DFT results

bond scission in COH* yielding CO* + H* on Si-terminated HfSi(210) (axes chosen so that b < c < a) / r²SCAN+rVV10//rev-vdW-DF2 (remark: the same calculation in rev-vdW-DF2 missed its lab check) / activation energy from the adsorbed reactant 0.68 eV
p(2×2) asymmetric-dimer reconstruction of clean Ge(100), surface Ge atom (bonded to 3 Ge, and to N of the adsorbate; 0.4 Å below the adsorbate-free surface's top heavy atom) beside the adsorbed product of the step SiH(NMe2)3 → SiH(NMe2)2* + NMe2*, 0.78 nm⁻² coverage / r²SCAN on r²SCAN+rVV10 geometries (remark: the product may have lower forms) / ground-state Bader charge of Ge 0.51 e / Q_Bader of Ge (final state, incl. core-hole charge) 0.29 e